## CsRb3Br2I2 in I4mm
revPBE results
E_form: -1.61 eV/atom

## BaSrBi intermetallic in Imm2
MACE-MPA-0 (machine-learned potential) results
E_form: -0.75 eV/atom

## cadmium zinc selenide CdZn2Se3 in P6_3mc
DFT-PBEsol results
E_form: -0.61 eV/atom

## LuLaPt2Bi2 in R3m
DFT-PBE results
E_form: -1.01 eV/atom

## Ni2GeSi in Pmc2_1
DFT (LDA) results
remark: doubtful: it includes the strain energy of another functional's geometry
E_form: -0.40 eV/atom

## Pd2PtNi3Ge2Si in Pm
DFT-PBE results
E_form: -0.42 eV/atom

## hafnium titanium nitride HfTi2N3 in P2/m
DFT-PBE results
E_form: -1.80 eV/atom

## sodium silver lithium sulfide Na3AgLi4S4 in P-43m
PBE+D3(BJ) results
E_form: -1.11 eV/atom

## Pt2Se3Te in P3m1
DFT (LDA) results
E_form: -0.32 eV/atom

## AlGa7P7Sb in Cm
SevenNet-0 (machine-learned potential) results
E_form: -0.39 eV/atom

## Ga4TeSe3 in Cm, sheet, 1 layer
DFT-r2SCAN results
remark: doubtful: it includes the strain energy of another functional's geometry
E_form: -0.60 eV/atom

## K2BrI in P4/mmm
PET-OMAD-S+D3(BJ) (machine-learned potential) results
E_form: -1.85 eV/atom

## GeTiO3 in R-3
DFT-PBE results
E_form: -2.30 eV/atom

## zirconium diphosphide (ZrP2) in Pnma
SevenNet-l3i5 (machine-learned potential) results
E_form: -0.99 eV/atom

## palladium nickel silicide Pd4Ni2Si3 in Amm2
DFT-PBEsol results
E_form: -0.71 eV/atom

## Sn2Ge2S3Te in Pm
rSCAN results
remark: doubtful: it includes the strain energy of another functional's geometry
E_form: -0.25 eV/atom

## Fe4Co6AlGa intermetallic in I4/mmm
DFT-PBE results
E_form: -0.19 eV/atom

## diantimony triselenide (Sb2Se3) in Pnma
r2SCAN+rVV10 results
remark: doubtful: it includes the strain energy of another functional's geometry
E_form: -0.28 eV/atom
experimental value: formation enthalpy -127.6 kJ/mol (orthorhombic, 298 K)

## YScInN3 in I4mm
DFT-PBEsol results
remark: doubtful: it includes the strain energy of another functional's geometry
E_form: -1.19 eV/atom

## Pt3S2Se4 in C2/m, ultrathin sheet, number of layers: 1
DFT (LDA) results
remark: doubtful: it includes the strain energy of another functional's geometry
E_form: -0.31 eV/atom

## ScInGa2O6 in R3
MACE-MPA-0+D3(BJ) (machine-learned potential) results
E_form: -2.40 eV/atom

## Ti2SO3 in Amm2
DFT-PBE results
remark: doubtful: it includes the strain energy of another functional's geometry
E_form: -2.45 eV/atom

## scandium indium gallium nitride Sc6InGaN8 in Immm
r2SCAN+SOC results
remark: doubtful: it includes the strain energy of another functional's geometry
E_form: -1.60 eV/atom

## alpha-quartz silicon(IV) oxide
RPBE results
remark: doubtful: it includes the strain energy of another functional's geometry
E_form: -2.47 eV/atom
experimental value: formation enthalpy -910.7 kJ/mol, or -3.146 eV/atom (alpha quartz, single crystal, 298.15 K)

## Pt3ZnS4O2 in Amm2
SevenNet-0 (machine-learned potential) results
E_form: -0.34 eV/atom

## niobium molybdenum sulfide NbMoS4 in Cm, ultrathin sheet, number of layers: 1
DFT (LDA) results
remark: doubtful: it includes the strain energy of another functional's geometry
E_form: -1.08 eV/atom

## HfSi3O8 in C2
DFT-PBE results
E_form: -2.93 eV/atom

## potassium rubidium chromium fluoride KRbCrF6 in F-43m
LAK results
E_form: -3.04 eV/atom

## In6TeSe2S3 in Cm, ultrathin sheet, number of layers: 1
MACE-MPA-0+D3(BJ) (machine-learned potential) results
E_form: -0.44 eV/atom

## PdAuPb4 intermetallic in I422
PET-OMAD-S (machine-learned potential) results
E_form: -0.14 eV/atom

## Cd3Se2S in Cc
optB88-vdW results
remark: doubtful: it includes the strain energy of another functional's geometry
E_form: -0.63 eV/atom

## scandium manganese sulfide Sc2MnS3 in Immm
PET-OMat-S (machine-learned potential) results
remark: not the ground state
E_form: -1.44 eV/atom